Simulation summary

Crystal  Symmetry  Theory  Remark  Result
hafnium vanadium nitride Hf2V2N3  Imm2, no. 44  DFT-PBEsol  -  Debye temperature (elastic) 518.8 K
magnesium mercury nitride Mg2HgN2  C2/m, no. 12  r2SCAN+rVV10  doubtful  hole effective mass (harmonic mean over directions) 1.348 m₀